Al4SbAs3 (P-43m) by DFT (PBE) (remark: doubtful: the k-mesh, or the interpolation on it, may be too coarse) → static ε_r 12.6
orthorhombic W₅Mo (Cmmm, #65) by PET-OMAD-S (machine-learned potential) → heat of formation 0.00 eV per atom
hexagonal ordered HgS₀.₅Se₀.₅ (P6₃mc, #186) by PET-MAD-S 1.6 (machine-learned potential) → C44 11.66 GPa, Poisson's ratio from the Hill-averaged bulk and shear moduli 0.376, aggregate compressional wave velocity V_P 2.982 km/s, polycrystalline transverse sound velocity 1.330 km/s, θ_D from elastic constants 147.2 K
ScSbSeTe₂, 2D sheet by DFT (PBE) (remark: doubtful) → EA 2.72 eV
tetragonal MoFe₂Al (I4/mmm, #139), neutral Va_Al defect, 32-atom cell, μ_i = μ_i(pure element) by DFT (r2SCAN) → energy of formation 3.30 eV
fluorite-type cobalt disilicide, (110) face, film 9.4 angstroms in thickness by DFT (PBEsol) → workfunction 4.97 eV [measured: CoSi2 (Fm-3m): work function = 4.62 eV (polycrystal)]
triclinic ordered Si₁.₇₅Ge₁.₂₅N₄ (P1, #1) by PBE+D3 (remark: doubtful: it includes the strain energy of another functional's geometry) → heat of formation -0.71 eV per atom
hexagonal Mn₃Fe₃SbP₂ (P6̄, #174) by revTPSS → N(E) within ~0.4 eV of E_F 0.523 states/eV per atom, spin polarization near E_F -34.39 %, maximum local spin moment 2.959 Bohr magnetons
Th3Al2 (P4/mbm), neutral N interstitial, 30-atom cell, Th-rich by DFT (PBEsol) → energy of formation -2.41 eV
nickel monosilicide, film with its surfaces parallel to the (001) planes, ca. 9 Å thick, outermost nickel exchanged for iron by DFT (PBEsol) → magnetic moment per atom 0.11 μB/atom
tetragonal Zr₂Hf₂CN₃ (I4/mmm, #139) by PET-OMAD-S (machine-learned potential) → volume 11.8 Å^3/atom
trigonal GaAl₂Sb₃ (P3m1, #156), (112̄0) face, film 10.9 angstroms in thickness by DFT (PBE) → ionisation energy 4.70 eV
hexagonal Ti₆BSi₂ (P6̄2m, #189) by DFT (PBE) → heat of formation -0.66 eV per atom
tetragonal InGaB₂N₄ (I4̄, #82), neutral Va_B defect (site 2 of 2), supercell of 32 atoms by HSE06@PBE → theoretical maximum bandgap in the neighbourhood of the Fermi energy 1.476 eV, theoretical HOMO-LUMO gap 1.254 eV, cell spin magnetic moment 3 Bohr magnetons, maximum local spin moment 0.226 Bohr magnetons
hexagonal silicon carbide (P6₃/mmc, #194), neutral Va_C defect, supercell of 36 atoms by GFN1-xTB (tight binding) → N(E) within ~0.4 eV of E_F 0.144 states/eV per atom
RuO2 (P42/mnm), neutral H interstitial, 24-atom cell, Ru-rich by DFT (PBEsol) → energy of formation -0.22 eV
tin monophosphide, film with its surfaces parallel to the (100) planes, ca. 12 Å thick, outermost tin exchanged for aluminum by DFT (PBEsol) → theoretical bandgap energy 0.00 eV
hexagonal Sc₂In (P6₃/mmc, #194), (112̄0) face, film 5.1 angstroms in thickness by DFT (PBE) → N(E) within ~0.2 eV of E_F 1.926 states/eV per atom
gamma-germanium nitride (Fd3̄m, #227), Sb_Ge defect (4-fold site), 1 in every 12 substituted by DFT (LDA) (remark: doubtful: it includes the strain energy of another functional's geometry) → substitutional energy 3.46 eV
orthorhombic chromium vanadate (Cmcm, #63), Hf_V defect, 25% Hf-doped by DFT (PBE) → cell spin magnetic moment 11 Bohr magnetons, maximum local spin moment 2.096 Bohr magnetons
monoclinic Y₂TaNbO₈ (C2, #5), neutral Va_O defect (site 2 of 4), 24-atom cell, μ_i = μ_i(pure element) by DFT (LDA) (remark: doubtful: it includes the strain energy of another functional's geometry) → energy of formation 6.51 eV
orthorhombic MgAgN (Pnma, #62), (010) face, film 3.6 angstroms in thickness by vdW-DF-C09 (remark: doubtful) → workfunction 3.83 eV
LuZrAu4 (C2/m) by DFT (PBE) → volume 19.6 Å^3/atom
hexagonal TiMoN₂ (P6̄m2, #187), (112̄0) face, film 7.2 angstroms in thickness by r²SCAN+rVV10 → N(E) within ~0.2 eV of E_F 0.652 states/eV per atom
rhombohedral ZrSn₃S₈ (R3̄m, #166), Se_S defect (next to 3 Sn), 1 in every 16 substituted by MACE-MPA-0 (machine-learned potential) → substitutional energy 0.09 eV
orthorhombic ZrTiPt₂Si₂ (Pmn2₁, #31), (100) face, film 7.7 angstroms in thickness by DFT (LDA) (remark: doubtful: it includes the strain energy of another functional's geometry) → specific surface energy 2.74 J/m^2
trigonal Ga₂AlPSb₂ (P3m1, #156), (112̄0) face, film 8.4 angstroms in thickness by DFT (PBEsol) → specific surface energy 0.53 J/m^2
potarite (PdHg) (P4/mmm), Al substituting for Hg, 1 in 16 by SCAN (remark: doubtful: it includes the strain energy of another functional's geometry) → substitutional energy -1.36 eV
orthorhombic Pb₄Zr₂HfTiO₁₂ (Amm2, #38) by MACE-MPA-0 (machine-learned potential) → maximum zone-centre vibrational frequency of the computational cell 781.2 1/cm, mixing enthalpy with respect to Pmm2 Pb₂ZrTiO₆ and Pmm2 Pb₂ZrHfO₆ 6.854 meV atom⁻¹
tetragonal ordered Ga₀.₅Al₀.₅N (P4/mmm, #123), (110) face, film 8.3 angstroms in thickness by r²SCAN+SOC → theoretical minimum direct band gap 2.271 eV
Ga₆Te₃Se₂S, 2D sheet by PET-OMAD-S+D3(BJ) (machine-learned potential) → average in-plane Young's modulus of the sheet 62.65 N/m
NaBiSSe (R3m), neutral Bi-on-Se antisite, 28-atom cell by DFT (PBEsol) → cell spin magnetic moment 0.932 Bohr magnetons, maximum local spin moment 0.202 Bohr magnetons